According to GGA-PBEsol, the band of the O-H stretch of hydrogen-bonded OH bonded to Si (the lower in wavenumber of 2 such; one mode per cell) at the reacting site after the step Hf-O-H* + AlMe3 → Hf-O-AlMe2* + CH4 (earlier: HfCl4 binds at O-H and loses Cl as HCl, then H2O replaces the grafted group's Cl with OH, releasing HCl (three times)) on (101) surface of α-cristobalite SiO2 with 4.9 Q³ silanols/nm² (1.6 nm² supercell) (remark: not checked against measurements; the product may have lower forms; rough, from few k-points) has an infrared intensity per cell, sum of the two in-plane polarizations of 1400 km/mol.
At the r2SCAN+rVV10 level, the band of the antisymmetric deformation of CH3 bonded to O (mixed with the antisymmetric deformation of CH3 bonded to C; 2 modes per cell) at the reacting site after the step N-H* + Hf(MeCp)2Me(OMe) → N-Hf(MeCp)2(OMe)* + CH4 on β-Si3N4(0001) with 6.0 NH2 and 6.0 NH per nm² (1.5 nm² cell) (remark: not checked against measurements; the product may have lower forms) shows an IR intensity per cell with the field normal to the surface of 3.6 km/mol.
At the GGA-PBEsol level, the band of the bend of SiH bonded to three Si (8 modes per cell) at the reacting site after the step Si-H* + SiMe3(NMe2) → Si-SiMe3* + HNMe2 on H-terminated Si(111) (one H per surface Si atom) (1.2 nm² supercell) (remark: not checked against measurements; the product may have lower forms) shows an IR intensity per cell with the field normal to the surface of 4.5 km/mol.